DFT results

Compound  Space group  Method  Valence band effective density of states Nv at 300 K [cm⁻³]  Spacing between the uppermost valence band and the next one of like spin [eV]  Energy spacing ΔE between the α- and β-spin valence-band tops [eV]
monoclinic Cs2MgPu2Se6  C2/m  r²SCAN+rVV10  9.1e+19  0.19  0.49
C6H18Mn2O16  P-1  r²SCAN+U+rVV10  5.1e+20  0.01  1.48